crystal & symmetry & system & method & remark & defect formation energy [eV] \\
\hline
Sn$_2$Ge$_6$Se$_7$Te & Pm & neutral Ge monovacancy (V$_\text{Ge}$) (site 6 of 6), 32-atom cell, chemical potentials of the pure elements & r2SCAN+rVV10 & - & 1.41 \\
Au$_6$Ag$_5$Cu & Immm & neutral Au monovacancy (V$_\text{Au}$) (next to 6 Ag, 4 Au and 2 Cu), 36-atom cell, chemical potentials of the pure elements & DFT-r2SCAN & - & 0.95 \\
Ru$_3$IrCu$_2$Al$_6$ & P4/mmm & neutral O interstitial (O$_\text{i}$), 48-atom cell, chemical potentials of the pure elements & DFT-PBEsol & - & -2.03 \\
Sr$_2$Pd$_4$Ge$_3$Si & P$\bar{4}$m2 & neutral Ge-on-Pd antisite (Ge$_\text{Pd}$) (site 2 of 3), 30-atom cell, chemical potentials of the pure elements & SOGGA & doubtful: it includes the strain energy of another functional's geometry & 0.43 \\
La$_2$Y$_2$Sn$_2$O & I4/mmm & neutral Sn monovacancy (V$_\text{Sn}$), 35-atom cell, chemical potentials of the pure elements & SevenNet-l3i5 (machine-learned potential) & - & 2.30 \\
SrCaHgP2 & Cmc21 & neutral Hg-on-Ca antisite, 30-atom cell, from the pure elements & r2SCAN+D3(BJ) & - & 3.51 \\
BaPtBi & P$\bar{6}$m2 & neutral Pt monovacancy (V$_\text{Pt}$), 24-atom cell, chemical potentials of the pure elements & DFT-r2SCAN & - & 0.69 \\
ZrRu2Sn & Fm-3m & neutral Ru-on-Sn antisite, 32-atom cell, from the pure elements & vdW-DF3-opt2 & doubtful: it includes the strain energy of another functional's geometry & 3.09 \\
Nb$_2$CuCS$_2$ & P3m1 & neutral Cu-on-S antisite (Cu$_\text{S}$) (6-fold site), 24-atom cell, chemical potentials of the pure elements & TM & doubtful: it includes the strain energy of another functional's geometry & 3.06 \\
HfMnIr$_2$Co$_2$Al$_2$ & P$\bar{4}$m2 & neutral Hf monovacancy (V$_\text{Hf}$), 32-atom cell, chemical potentials of the pure elements & DFT-PBEsol & - & 4.32 \\
CsCuZrSe$_3$ & Cmcm & neutral Cs monovacancy (V$_\text{Cs}$), 36-atom cell, chemical potentials of the pure elements & vdW-DF2 & doubtful: it includes the strain energy of another functional's geometry & 2.42 \\
TaNbMo2C2 & P3m1 & neutral B interstitial, 24-atom cell, from the pure elements & DFT-PBEsol & - & 0.23 \\
La$_2$IrPt$_3$Ga$_4$ & P$\bar{4}$m2 & neutral H interstitial (H$_\text{i}$), 30-atom cell, chemical potentials of the pure elements & BEEF-vdW & doubtful: it includes the strain energy of another functional's geometry & 0.31 \\
Cd$_2$ZnS$_2$Se & Cm & neutral Se monovacancy (V$_\text{Se}$) (site 2 of 2), 24-atom cell, chemical potentials of the pure elements & DFT-PBEsol & doubtful: it relaxed to a cell whose proportions differ from the given one's by over 8% & 2.28 \\
W2Mo2Se3Te5 & P3m1 & neutral Te vacancy (site 1 of 5), 36-atom cell, from the pure elements & r2SCAN+rVV10 & - & 2.76 \\
HfIr3B4 & P63/m & neutral Ir-on-Hf antisite, 32-atom cell, from the pure elements & DFT-PBEsol & - & 4.16 \\
RuRh$_4$ & C2/m & neutral Rh monovacancy (V$_\text{Rh}$), supercell size: 30 atoms, chemical potential limit: Rh-rich & DFT-HSE06 & doubtful: it includes the strain energy of another functional's geometry & 2.25 \\
Sc3Te4 & Pbam & neutral Sc vacancy (site 2 of 2), 28-atom cell, Sc-rich & r2SCAN+SOC & doubtful: it includes the strain energy of another functional's geometry & 2.09 \\
Hf$_2$IrAl$_3$ & R$\bar{3}$m & neutral Hf-on-Al antisite (Hf$_\text{Al}$), 24-atom cell, chemical potentials of the pure elements & OFR2 & - & 1.38 \\
Ti$_5$O & C2/c & neutral N interstitial (N$_\text{i}$), supercell size: 36 atoms, chemical potential limit: Ti-rich & DFT-PBEsol & - & -4.08 \\
In$_3$GaAl$_2$P$_6$ & Pm & neutral P monovacancy (V$_\text{P}$) (site 2 of 6), 24-atom cell, chemical potentials of the pure elements & TM & doubtful: it includes the strain energy of another functional's geometry & 2.79 \\
LaAsS & Pnma & neutral La monovacancy (V$_\text{La}$), 48-atom cell, chemical potentials of the pure elements & DFT-HSE06 & doubtful: it includes the strain energy of another functional's geometry & 8.29 \\
LaIr4B4 & P42/n & neutral H interstitial, 36-atom cell, from the pure elements & DFT-PBEsol & - & 0.60 \\
MgCd$_5$S$_4$Te$_2$ & P3m1 & neutral S monovacancy (V$_\text{S}$) (site 4 of 4), 36-atom cell, chemical potentials of the pure elements & DFT-PBEsol & - & 2.78 \\
RhHg$_2$ & P4/mmm & neutral Hg monovacancy (V$_\text{Hg}$), supercell size: 24 atoms, chemical potential limit: Rh-rich & DFT-r2SCAN & - & 1.80 \\
CaIrSn$_3$ & I4mm & neutral H interstitial (H$_\text{i}$), 25-atom cell, chemical potentials of the pure elements & PET-MAD-S 1.6 (machine-learned potential) & - & 0.22 \\
Mg$_5$Al$_9$ & R$\bar{3}$m & neutral Mg-on-Al antisite (Mg$_\text{Al}$) (site 2 of 3), supercell size: 56 atoms, chemical potential limit: Mg-rich & DFT-HSE06 & doubtful: it includes the strain energy of another functional's geometry & 0.06 \\
Sc$_2$Ga$_8$Al & P4/mmm & neutral Al monovacancy (V$_\text{Al}$), 44-atom cell, chemical potentials of the pure elements & DFT-PBEsol & doubtful & 0.21 \\
Pd$_5$Ag$_2$Te & I4mm & neutral Te monovacancy (V$_\text{Te}$), 32-atom cell, chemical potentials of the pure elements & DFT-PBEsol & - & 2.76 \\
RbBeF3 & P212121 & neutral F vacancy (site 3 of 3), 40-atom cell, from the pure elements & DFT-PBEsol & - & 6.72 \\
Ta$_3$NbW$_4$ & Pmmm & neutral Ta monovacancy (V$_\text{Ta}$) (site 1 of 2), 32-atom cell, chemical potentials of the pure elements & DFT-HSE06 & doubtful: it includes the strain energy of another functional's geometry & 5.51 \\
Mo$_4$S$_5$Te$_3$ & Pm & neutral interstitial S (S$_\text{i}$), 24-atom cell, chemical potentials of the pure elements & rVV10 & - & 0.75 \\